GGA-PBEsol gives CdMn₅S [No. 123] a density of electronic states g(E) within roughly 0.4 eV on either side of the Fermi level of 0.805 states/eV per atom and a largest on-site spin moment of 3.077 μ_B.
GGA-PBE gives Mo₃S₈Ta [No. 25] (under uniaxial strain of -0.8% in the [001] direction) a density of electronic states g(E) within roughly 0.4 eV on either side of the Fermi level of 0.224 states/eV per atom.
GGA-PBEsol predicts that Ba₂Mn₂OSb₂ [No. 194] ((0001)-plane biaxial strain: +2%, cell clamped out of plane) (remark: doubtful) has a density of electronic states g(E) within roughly 0.4 eV on either side of the Fermi level of 0.449 states/eV per atom.
GGA-PBEsol predicts that Al₅Rh₂ [No. 194] ((101̄0)-plane biaxial strain: +1%) has a density of electronic states g(E) within roughly 0.4 eV on either side of the Fermi level of 0.176 states/eV per atom, a strain energy per atom of 2.548 meV per atom and a half-trace of the in-plane stress tensor (compression negative) of 2.714 GPa.
GGA-PBE gives Al₆C₁₀Hf₃Ta₃ [No. 164] a density of electronic states g(E) within roughly 0.4 eV on either side of the Fermi level of 0.178 states/eV per atom.
LDA predicts that Al₆CuPt₂Ti₃ [No. 44] ((010)-plane biaxial strain: +3%, cell clamped out of plane) has a density of electronic states g(E) within roughly 0.4 eV on either side of the Fermi level of 0.557 states/eV per atom, a strain energy per atom of 25.26 meV per atom and a half-trace of the in-plane stress tensor (compression negative) of 8.701 GPa.
r²SCAN predicts that C₂NbV [No. 166] has a density of electronic states g(E) within roughly 0.4 eV on either side of the Fermi level of 0.443 states/eV per atom.
optB88-vdW gives HfS₈TaZr₂ [No. 10] a density of electronic states g(E) within roughly 0.4 eV on either side of the Fermi level of 0.257 states/eV per atom.